[PBE] NiSi in #194, B4-type starting model (remark: doubtful: it includes the strain energy of another functional's geometry): energy of formation = -0.01 eV/atom; vs expt.: NiSi (Pnma): formation enthalpy -89.9 kJ/mol (298 K)
[PBEsol] ordered Hf0.5Zr0.5O2 in #12: energy of formation = -3.57 eV/atom
[MS2] NaNbN2 in R-3m (remark: doubtful: it includes the strain energy of another functional's geometry): energy of formation = -0.85 eV/atom
[PBE+D3] CdO3Sn in #62 (remark: doubtful: it includes the strain energy of another functional's geometry): energy of formation = -1.39 eV/atom
[r2SCAN] MgO3Zn2 in #156: energy of formation = -2.07 eV/atom
[PBEsol] ordered Al0.2Sc0.8N in #166: energy of formation = -1.92 eV/atom
[r2SCAN] GaSbTi6 in #187: energy of formation = -0.37 eV/atom
[r2SCAN] Mg2Pd in #180 (remark: doubtful: it includes the strain energy of another functional's geometry): energy of formation = -0.51 eV/atom
[PBEsol] AgCa6In in #187: energy of formation = -0.14 eV/atom
[LDA] ordered Sn0.125Si0.875C in #6 (remark: doubtful: it includes the strain energy of another functional's geometry): energy of formation = -0.06 eV/atom
[PBE] ordered Nb0.5Ta0.5C in #123: energy of formation = -0.65 eV/atom
[PBEsol] C3Si2Sn in #156: energy of formation = 0.36 eV/atom
[rev-vdW-DF2] B3N2P in #187: energy of formation = -0.31 eV/atom
[r2SCAN] MoSi8Ti4W3 in #6: energy of formation = -0.39 eV/atom
[rev-vdW-DF2] AlB5N5Sb in #8 (remark: doubtful: it includes the strain energy of another functional's geometry): energy of formation = -0.87 eV/atom
[r2SCAN] GeBi2Ga2Te7 in P-3m1 (remark: doubtful: it includes the strain energy of another functional's geometry): energy of formation = -0.16 eV/atom
[LDA] ordered WSe0.25Te1.75 in #6 (remark: doubtful: it includes the strain energy of another functional's geometry): energy of formation = -0.15 eV/atom
[MACE-MPA-0+D3(BJ) (machine-learned potential)] Cd3S2Se in #5 (remark: doubtful): energy of formation = -0.59 eV/atom
[PBE+SOC] AgCuI2 in #156: energy of formation = -0.27 eV/atom
[PW91] Al4MoTi in #38: energy of formation = -0.31 eV/atom
[r2SCAN] BInP2 in #164: energy of formation = 0.31 eV/atom
[MACE-MPA-0 (machine-learned potential)] Ge2O6SnTi in #160: energy of formation = -1.91 eV/atom
[PBEsol] Ca2O5Zn3 in #160: energy of formation = -1.95 eV/atom
[RPBE] BaF6Zn2 in #164 (remark: doubtful: it includes the strain energy of another functional's geometry): energy of formation = -2.51 eV/atom